First-principles data

1. cubic In6Al2O (indium aluminum oxide) (space group Fm-3m): r2SCAN meta-GGA volume 22.6 Å³ per atom